1. gas-phase electron-impact dissociative ionization SnF2(NH2)2 + e⁻ → NH2⁺ + SnF2(NH2) + 2e⁻: ωB97M-V//ωB97X-D3(BJ) (remark: not checked against measurements) 0 K thermochemical limit for the reaction 14.20 eV
2. gas-phase dissociative ionization e⁻ + Sn(hmds)2 → Sn(hmds) + hmds⁺ (rearranged) + 2 e⁻, hmds: bis(trimethylsilyl)amido: PBE0-D3(BJ)//ωB97X-D3(BJ) (remark: not checked against measurements) 0 K thermochemical limit for the reaction 8.89 eV
3. the gas-phase dissociative electron attachment e⁻ + SiH2Br → SiHBr + H⁻: ωB97M-V//ωB97X-D3(BJ) (remark: not checked against measurements) 0 K thermochemical limit for the reaction 1.61 eV
4. the gas-phase dissociative electron attachment e⁻ + InMeBr2 → InBr2⁻ + CH3: B2GP-PLYP-D3(BJ)//ωB97X-D3(BJ) (remark: not checked against measurements) 0 K thermochemical limit for the reaction -0.80 eV
5. gas-phase EI fragmentation pathway WHCl3 + e⁻ → WCl3 + H⁺ + 2e⁻: B2GP-PLYP-D3(BJ)//ωB97X-D3(BJ) (remark: not checked against measurements) 0 K thermochemical limit for the reaction 16.38 eV
6. the gas-phase dissociative electron attachment e⁻ + MoO2EtCl → Mo(O)EtCl + O⁻: B2GP-PLYP-D3(BJ)//ωB97X-D3(BJ) (remark: not checked against measurements; a ground state's spin is unsure) 0 K thermochemical limit for the reaction 5.34 eV
7. gas-phase EI fragmentation pathway MgH(OH) + e⁻ → Mg(OH) + H⁺ + 2e⁻: PBE0-D3(BJ)//ωB97X-D3(BJ) (remark: not checked against measurements) 0 K thermochemical limit for the reaction 16.42 eV
8. gas-phase dissociative electron attachment e⁻ + InH(NEt2) → InH + NEt2⁻: ωB97M-V//ωB97X-D3(BJ) (remark: not checked against measurements) 0 K thermochemical limit for the reaction 0.37 eV
9. gas-phase dissociative electron attachment e⁻ + AlEtCl2 → AlEtCl⁻ + Cl: PBE0-D3(BJ)//ωB97X-D3(BJ) (remark: not checked against measurements) 0 K thermochemical limit for the reaction 3.53 eV
10. the gas-phase dissociative ionization e⁻ + GaMe(NMe2) → Ga(NMe2)⁺ + CH3 + 2 e⁻: CCSD(T)//ωB97X-D3(BJ) (remark: not checked against measurements) 0 K thermochemical limit for the reaction 8.62 eV
11. gas-phase dissociative electron attachment e⁻ + InH2(NHMe) → InH2 + NHMe⁻: PBE0-D3(BJ)//ωB97X-D3(BJ) (remark: not checked against measurements) 0 K thermochemical limit for the reaction 2.55 eV
12. gas-phase dissociative electron attachment e⁻ + TeMeBr → TeBr + CH3⁻: CCSD(T)//ωB97X-D3(BJ) (remark: not checked against measurements) 0 K thermochemical limit for the reaction 2.12 eV
13. Cl⁻ formation from gaseous RuHCl3 by electron-induced ion-pair dissociation, leaving RuHCl2⁺: r²SCAN-D4//ωB97X-D3(BJ) (remark: not checked against measurements; a ground state's spin is unsure) 0 K thermochemical limit for the reaction 8.53 eV
14. gas-phase dissociative ionization e⁻ + ZrCl3(OMe) → ZrCl3⁺ + OCH3 + 2 e⁻: r²SCAN-D4//ωB97X-D3(BJ) (remark: not checked against measurements) 0 K thermochemical limit for the reaction 12.60 eV
15. gas-phase dissociative ionization e⁻ + SiH(OMe)2 → SiH(OMe) + OCH3⁺ (rearranged) + 2 e⁻: PBE0-D3(BJ)//ωB97X-D3(BJ) (remark: not checked against measurements) 0 K thermochemical limit for the reaction 10.66 eV
16. gas-phase dissociative ionization e⁻ + YCl3(SMe2) → YCl2(SMe2) + Cl⁺ + 2 e⁻: ωB97M-V//ωB97X-D3(BJ) (remark: not checked against measurements) 0 K thermochemical limit for the reaction 18.77 eV